First-principles data

monoclinic HfO2(-111) fluorinated to 18.3 F atoms/nm², Si atom (bonded to N and 3 C) of intact adsorbed SiMe3(NMe2), areal coverage of 0.76 per square nanometer | HSE06 ΔSCF on r2SCAN+rVV10 geometries (remark: its lab check passed, but had no case like this; the surface is metastable, as it has a lower form; a bond of the surface opens) | core-level Si 2p3/2 binding energy (from the vacuum level of the adsorbate-free surface, calibrated to one measured line) 108.19 eV
β-Si3N4(0001) with 6.0 F and 6.0 NH per nm², surface Si atom (bonded to F and 3 N; 1.3 Å below the surface's top heavy atom; one of 9 alike) | r2SCAN ΔSCF on r2SCAN+rVV10 geometries (remark: its lab check passed, but had no case like this) | core-level Si 2p3/2 binding energy (from the vacuum level, calibrated to one measured line) 107.45 eV | core-level Si 2p3/2 binding-energy shift (relative to the substrate's own line) 0.66 eV | initial-state part of the Si 2p3/2 shift (relative to the substrate's own line) 0.20 eV | final-state (screening) part of the Si 2p3/2 shift (relative to the substrate's own line) 0.46 eV
dried amorphous SiO2 surface with strained, exposed Si and a free OH density of 1.4 nm⁻², Si atom (in C4H12NSi; bonded to 2 H and N, and to O of the surface) of reacted SiH2(NEt2)2 (split into C4H12NSi (on O) and C4H10N (on Si)), areal coverage of 0.69 per square nanometer | r2SCAN ΔSCF on r2SCAN+rVV10 geometries (remark: its lab check passed, but had no case like this; one small patch, and a learned potential made the glass; the surface is metastable, as it has a lower form; other products may be lower) | core-level Si 2p3/2 binding energy (from the vacuum level of the adsorbate-free surface, calibrated to one measured line) 107.24 eV | core-level Si 2p3/2 binding-energy shift (relative to the substrate's own line) -1.57 eV | initial-state part of the Si 2p3/2 shift (relative to the substrate's own line) -1.28 eV | final-state (screening) part of the Si 2p3/2 shift (relative to the substrate's own line) -0.29 eV
bare RuAl(110), Si atom (in C2H6Si; bonded to 2 C, and to 2 Ru of the surface) of reacted SiMe2Cl2 (split into C2H6Si (on Ru) and 2 × Cl (on Al and Ru)), coverage 1.00 per nm² | r2SCAN ΔSCF on r2SCAN+rVV10 geometries (remark: its lab check passed, but had no case like this; other products may be lower) | core-level Si 2p3/2 binding energy (from the Fermi level, calibrated to one measured line) 99.15 eV